transition-state theory on rev-vdW-DF2//r2SCAN+rVV10 predicts that the reaction N-H* + MgCp2 → N-Mg(C5H5)* + CpH (first ligand exchange) on AlN(10-10) with full NH2 coverage of the surface Al sites and full H coverage of the surface N sites (one per site) (0.93 nm² cell) (remark: r2SCAN+rVV10 missed its lab check on barriers; a higher saddle may lie on the way; the products lie above the transition state) has a log10 of the rate constant of crossing the barrier in s⁻¹ (from the adsorbed state, 100 °C) of 2.3, a log10 of the rate constant of crossing the barrier in s⁻¹ (from the adsorbed state, 200 °C) of 4.6, a log10 of the rate constant of crossing the barrier in s⁻¹ (from the adsorbed state, 300 °C) of 6.1 and a log10 of the rate constant of crossing the barrier in s⁻¹ (from the adsorbed state, 400 °C) of 7.1.
HSE06 on r2SCAN geometries predicts that an O atom (bonded to 3 In at 2.07 to 2.15 Å) in amorphous In2O3 (defect-free, quenched sample 4) (remark: such values missed their lab check; a learned potential made the glass) has a quadrupole coupling C_Q of ¹⁷O of 5.15 MHz.
r2SCAN ΔSCF predicts that an O atom (neighbours Zn at 1.97 Å (which has 4 O), Ga at 1.97 Å (5 O), Zn at 2.03 Å (5 O); 3.22 Å from the defect) at an O vacancy holding two H (charge 0; as two H on metals; the missing O was bonded to 2 Ga and 1 Zn; nearest metals Ga at 1.7 Å, Zn at 1.9 Å, Ga at 2.9 Å, Zn at 3.4 Å and Zn at 3.6 Å) in amorphous gallium zinc oxide with an atomic Ga:Zn ratio of 1:5 (remark: not checked against measurements; a learned potential made the glass; includes a lasting rearrangement of the glass) has a core-level O 1s binding-energy shift (relative to its element's mean in the defect-free film) of -0.86 eV.
DFT (r2SCAN) predicts that a P_{N} center in ordered Sc0.125Al0.875N [#8] (an ordered alloy, on the 2a site with 4 Al neighbours at a mean 1.94 Å) has a unpaired electrons (charge +6) of 0.0, a unpaired electrons (charge +1) of 1 and a unpaired electrons (charge 0) of 0.0.
DFT (PBEsol) gives a Zr_{Co} center in epsilon-cobalt monosilicide (remark: not checked against measurements) a relaxation volume of 16.7 Å³, a local moment on the solute of 0.0 μB, a change in the total moment from the defect of 0.0 μB, a slope of the formation energy with tensile biaxial strain in the (001) plane of -306 meV/% and a slope of the formation energy with tensile strain under uniaxial stress along [100] of -110 meV/%.
scalar-relativistic MP2 predicts that an isolated neutral B–P atom pair (lowest electronic state found, spin-unrestricted) (remark: unlike r2SCAN's) has a net number of unpaired spins (0.07 Å apart) of 0.00.
TASK on r2SCAN geometries gives bulk GaAs (F-43m) in which 3.12% of the arsenic sites are occupied by carbon (impurity density 6.9×10²⁰ cm⁻³) (periodic array of neutral dopants, at the undoped r2SCAN lattice, no spin-orbit coupling) (remark: not checked against measurements) a Fermi level below the valence band edge (undoped host with as many holes in rigid bands) of 0.236 eV and a density of states at the Fermi level (undoped host with as many holes in rigid bands) of 4.6e+21 per eV per cm³.
HSE06 + a hydrogenic model with r2SCAN's band mass predicts that a Na_{Cd} center in wurtzite cadmium selenide (remark: spin-orbit coupling matters here, and is left out; not checked against measurements) has a transition level above valence band (0/-1) of 0.10 eV and a transition level below conduction band (0/-1) of 1.49 eV. When CdSe (P63mc) is measured, the defect level above the valence band is 0.109 eV (for Na, acceptor).